Simulation summary

SSeSn$_{4}$Te$_{2}$ (space group Pm) / B3PW91 / calculated bandgap energy: 1.2 eV
WTe$_{2}$ (tungsten ditelluride), 2D sheet, two monolayers in the same orientation, tellurium above tellurium / DFT-HSE06 / calculated bandgap energy: 1.6 eV
cubic strontium fluoride / GW (G₀W₀@PBE) / calculated bandgap energy: 9.9 eV
WS$_{2}$ (tungsten disulfide), 2D sheet, parallel-stacked bilayer, S on top of W / optB88-vdW / calculated bandgap energy: 1.4 eV
FeCoPdNi (space group Pmmm) / revTPSS / calculated bandgap energy: 0.0 eV
NiCuIn (space group P3m1) / DFT-PBEsol / calculated bandgap energy: 0.0 eV
ordered LaBr$_{1.5}$Cl$_{1.5}$ (space group P$\bar{3}$), superlattice period 2 + 2 / HSE06@PBE / calculated bandgap energy: 5.9 eV
ordered Rb$_{0.5}$K$_{0.5}$Cl (space group P4/mmm), superlattice period 2 + 2 / DFT-PBE / calculated bandgap energy: 4.8 eV
AlInGa2SbAs3 (space group R3m), 1 + 1 superlattice / DFT-PBE / calculated bandgap energy: 0.0 eV
Al$_{2}$Co$_{2}$NbPt$_{2}$Ti (space group Pmmm), superlattice period 2 + 2 / LDA (VWN) / calculated bandgap energy: 0.0 eV
CdMg$_{3}$S$_{2}$Se$_{2}$ (space group Pm), superlattice period 2 + 2 / HSE06@PBE / calculated bandgap energy: 2.9 eV
AsIn$_{6}$PSb$_{4}$ (space group P3m1), superlattice period 1 + 1 / DFT-HSE06 / calculated bandgap energy: 0.0 eV
SSeW, 2D sheet, bilayer, 180° twist, S on top of W / WC / calculated bandgap energy: 1.0 eV
SnS2, sheet, two layers, turned 180°, S over Sn / DFT-HSE06 / calculated bandgap energy: 2.3 eV
CdCl$_{2}$ (cadmium chloride), 2D sheet, bilayer, 180° twist, Cl on top of Cd / HSE06@PBE / calculated bandgap energy: 5.1 eV
CSSiSn, 2D sheet, parallel-stacked bilayer, Sn on top of S / HSE03 (remark: doubtful: the gap is so narrow that the bands may be crossed or inverted) / calculated bandgap energy: 0.1 eV